compound	symmetry	case	method	result
monoclinic ZnAs2	-	temperature: 300	DFT-r2SCAN	c-axis lattice thermal conductivity at room temperature from the Boltzmann transport equation with r2SCAN 10.26 W m-1 K-1; relative increase in r²SCAN κ_lat at room temperature on removing phonon-isotope scattering 1.27 %
triclinic Lu4Hf3O12	P-1, triclinic	temperature: 300	DFT-r2SCAN	c-axis lattice thermal conductivity at room temperature from the Boltzmann transport equation with r2SCAN 4.91 W m-1 K-1